Computed values

Crystal & Symmetry & Case & Functional & Hole effective mass m$_h$* harmonically averaged over directions [m_0] & ΔE vs. the undeformed cell [meV atom⁻¹] & Average in-plane stress (tensile positive) [GPa] \\
\hline
Y$_2$Sc$_2$InN$_5$ & R3m, no. 160 & +0.5% biaxial strain in the (0001) plane & DFT-PBEsol & 0.601 & 0.842 & 2.055 \\